Calculated properties

[r2SCAN] LaPt2Si (space group Cmcm): ε_2^inter(3 eV) = 10, ε_2^inter(5 eV) = 8.3
[r2SCAN] YSc2PtGa3Ge2 (space group Amm2): ε_2^inter(3 eV) = 18, ε_2^inter(5 eV) = 9.1
[r2SCAN] Pd4 Si2 Sr3 (space group C2/m, no. 12): ε_2^inter(0.5 eV) = 50, ε_2^inter(0.75 eV) = 28, ε_2^inter(1 eV) = 23, ε_2^inter(1.25 eV) = 19, ε_2^inter(1.5 eV) = 18, ε_2^inter(2 eV) = 8.6
[r2SCAN] Au2 In5 La4 (space group P2/m, no. 10): ε_2^inter(0.5 eV) = 73, ε_2^inter(0.75 eV) = 52, ε_2^inter(1 eV) = 34, ε_2^inter(1.25 eV) = 28, ε_2^inter(1.5 eV) = 24, ε_2^inter(2 eV) = 17
[r2SCAN] Ta2Co3Ga (space group P63/mmc): ε_2^inter(0.5 eV) = 80, ε_2^inter(0.75 eV) = 52, ε_2^inter(1 eV) = 35, ε_2^inter(1.25 eV) = 42, ε_2^inter(1.5 eV) = 34, ε_2^inter(2 eV) = 23
[r2SCAN] Bi2 Rh3 Sn1 (space group Cmcm, no. 63): ε_2^inter(0.5 eV) = 50, ε_2^inter(0.75 eV) = 33, ε_2^inter(1 eV) = 32, ε_2^inter(1.25 eV) = 27, ε_2^inter(1.5 eV) = 18, ε_2^inter(2 eV) = 12
[r2SCAN] HfPt6In (space group P4/mmm): ε_2^inter(0.5 eV) = 16, ε_2^inter(0.75 eV) = 22, ε_2^inter(1 eV) = 32, ε_2^inter(1.25 eV) = 26, ε_2^inter(1.5 eV) = 28, ε_2^inter(2 eV) = 34
[r2SCAN] Ni3 Sr1 Zn9 (space group C2/m, no. 12): ε_2^inter(0.5 eV) = 117, ε_2^inter(0.75 eV) = 58, ε_2^inter(1 eV) = 36, ε_2^inter(1.25 eV) = 26, ε_2^inter(1.5 eV) = 20, ε_2^inter(2 eV) = 19
[r2SCAN] Pd3 Rh1 Zn4 (space group Pmmm, no. 47): ε_2^inter(3 eV) = 11, ε_2^inter(5 eV) = 7.0
[r2SCAN] Al1 Pt5 Zn4 (space group P4/mmm, no. 123): ε_2^inter(0.5 eV) = 29, ε_2^inter(0.75 eV) = 16, ε_2^inter(1 eV) = 14, ε_2^inter(1.25 eV) = 17, ε_2^inter(1.5 eV) = 14, ε_2^inter(2 eV) = 12
[r2SCAN] Ba1 Ir1 Sn1 (space group P21/c, no. 14): ε_2^inter(3 eV) = 9.8, ε_2^inter(5 eV) = 6.1
[r2SCAN] ordered Hf0.375Zr0.625N (space group R-3m, no. 166): ε_2^inter(0.5 eV) = 86, ε_2^inter(0.75 eV) = 20, ε_2^inter(1 eV) = 8.0, ε_2^inter(1.25 eV) = 4.1, ε_2^inter(1.5 eV) = 2.3, ε_2^inter(2 eV) = 1.1